First-principles data

Q: What does r²SCAN+U with the gap of HSE06, with independent particles give for columbite-type O6V2Zn?
A: The film's extinction coefficient k at 248 nm is 1.94 and the film's refractive index n at 248 nm is 2.79.

Q: What does r²SCAN+U with the gap of HSE06, with independent particles give for monoclinic O7Si2Ti2 in #12?
A: The film's extinction coefficient k at 248 nm is 0.07 and the film's refractive index n at 248 nm is 2.05.

Task: estimate the r²SCAN, with independent particles result for hexagonal S2SnTa in #194.
Answer: film's extinction coefficient k at 248 nm 1.58 and film's refractive index n at 248 nm 2.71

Task: estimate the r²SCAN+U with the gap of HSE06, with independent particles result for FeTi3Nb2O12 in Cmmm.
Answer: film's extinction coefficient k at 248 nm 1.45 and film's refractive index n at 248 nm 2.56

Task: estimate the r²SCAN+rVV10 with the gap of HSE06, with independent particles result for CsAlTe2 in C2/c.
Answer: film's extinction coefficient k at 248 nm 1.46 and film's refractive index n at 248 nm 2.97

Task: estimate the r²SCAN+D4, with independent particles result for trigonal Ag2Li2Te4Y in #164.
Answer: film's extinction coefficient k at 248 nm 2.02 and film's refractive index n at 248 nm 2.92

Q: What does r²SCAN, with independent particles give for trigonal C2NSc2Ta in #164?
A: The film's extinction coefficient k at 248 nm is 1.73 and the film's refractive index n at 248 nm is 2.81.

Task: estimate the r²SCAN with the gap of HSE06, with independent particles result for LiCuIn2Te4 in I-4.
Answer: film's extinction coefficient k at 248 nm 1.78 and film's refractive index n at 248 nm 2.55

Q: What does r²SCAN+rVV10, with independent particles give for cubic BiCdIr in #216?
A: The film's extinction coefficient k at 248 nm is 1.53 and the film's refractive index n at 248 nm is 2.09.

Task: estimate the r²SCAN with the gap of HSE06, with independent particles result for Ba2BiAlTe3Se2 in P21/c.
Answer: film's extinction coefficient k at 248 nm 1.74 and film's refractive index n at 248 nm 2.80

Q: What does r²SCAN with the gap of HSE06, with independent particles give for BaBi3O4SeI in Pm?
A: The film's extinction coefficient k at 248 nm is 1.56 and the film's refractive index n at 248 nm is 2.83.

Task: estimate the r²SCAN with the gap of HSE06, with independent particles result for Bi2Ti2O7 in Fd-3m.
Answer: film's extinction coefficient k at 248 nm 2.11 and film's refractive index n at 248 nm 2.64

Task: estimate the r²SCAN with the gap of HSE06, with independent particles result for orthorhombic Ba3LiO9Ru2 in #63.
Answer: film's extinction coefficient k at 248 nm 0.47 and film's refractive index n at 248 nm 2.10

Task: estimate the r²SCAN+rVV10 with the gap of HSE06, with independent particles result for Li3Pb2Lu3Te8 in R-3m.
Answer: film's extinction coefficient k at 248 nm 2.02 and film's refractive index n at 248 nm 2.56

Q: What does r²SCAN with the gap of HSE06, with independent particles give for tetragonal BiO2Tl in #82?
A: The film's extinction coefficient k at 248 nm is 1.42 and the film's refractive index n at 248 nm is 2.60.

Q: What does r²SCAN, with independent particles give for hexagonal Al2B16Mg3Ru3 in #189?
A: The film's extinction coefficient k at 248 nm is 2.32 and the film's refractive index n at 248 nm is 2.59.